DFT (r2SCAN) run on trigonal BaAgAlF6 in P312, under 3 GPa pressure finished: electron effective mass = 0.61 m_e
mBJ run on monoclinic Sr2AuAsO6 in C2/m, (010) in-plane biaxial strain of -1.5% finished: electron effective mass = 2.63 m_e
rVV10 run on triclinic C16H8F6O6S2 in P-1, under 1.5 GPa pressure (remark: doubtful) finished: electron effective mass = 2.34 m_e
DFT (PBEsol) run on Au2HfSSe2 in C2/m (remark: doubtful: the gap is so narrow that the bands may be inverted) finished: electron effective mass = 0.26 m_e
WC run on rhombohedral Rb3K2LiSb2 in R-3m finished: electron effective mass = 0.12 m_e
AM05 run on ZnGa2S4 in Fd-3m finished: electron effective mass = 0.44 m_e
HSEsol run on Kr in P63/mmc finished: electron effective mass = 0.53 m_e [experimental value: Kr (solid, Fm-3m): electron mass = 0.5 m_e (from Wannier series of methyl iodide impurity, impurity absorption spectra)]
DFT (PBEsol) run on monoclinic C4H7BrINTe2 in Cc, +1% axial strain in the [001] direction finished: electron effective mass = 1.96 m_e
DFT (PBEsol) run on hexagonal Ga4SiC4 in P63mc, +1.5% biaxial strain in (0001), no Poisson relaxation finished: electron effective mass = 0.26 m_e
MGGAC run on orthorhombic GeH3Cl in Cmc21 finished: electron effective mass = 0.63 m_e
DFT (r2SCAN) run on tetragonal Cu2BiAlSe4 in I-42m, at the lattice parameters of Cu2TlAlSe4 finished: electron effective mass = 0.69 m_e
r²SCAN+D3(BJ) run on monoclinic Bi4SeSTe4 in C2/m, ordered, space group C2/m, 100% unlike pairs finished: electron effective mass = 0.20 m_e
HSE06+D3 run on orthorhombic CS2 in Cmce (remark: doubtful) finished: electron effective mass = 1.48 m_e
rVV10 run on C7H11NO4 in P21, at 4 GPa (remark: doubtful: two programs disagree under rVV10) finished: electron effective mass = 3.89 m_e
MS1 run on monoclinic B2S2O9 in C2, under 1.5 GPa pressure finished: electron effective mass = 0.62 m_e
rVV10 run on monoclinic C8H18N2S4 in C2/m finished: electron effective mass = 1.59 m_e
rev-vdW-DF2 run on monoclinic SnGe3Se3Te in Pm, applied [010]–[100] shear of +2.25% finished: electron effective mass = 0.19 m_e
SCAN+rVV10 run on monoclinic MgCu2SiSSe3 in Cm, (001) in-plane biaxial strain of -1.6% finished: electron effective mass = 0.18 m_e
hybrid DFT (HSE06) run on cubic KYHfTiO6 in F-43m, under 2 GPa pressure finished: electron effective mass = 0.50 m_e
rVV10 run on triclinic C4H4BI3N2 in P-1 (remark: doubtful) finished: electron effective mass = 2.89 m_e
hybrid DFT (HSE06) run on stannite-type Cu2CdSiTe4 finished: electron effective mass = 0.12 m_e
r²SCAN+D3(BJ) run on kesterite Cu2ZnSiS4 in I-4 finished: electron effective mass = 0.25 m_e
HLE17 run on thortveitite (Sc2Si2O7) in C2/m, at 7.5 GPa finished: electron effective mass = 2.80 m_e
r²SCAN+rVV10 run on hexagonal SrNiO3, -3% axial strain in the [1-100] direction (remark: doubtful) finished: electron effective mass = 1.29 m_e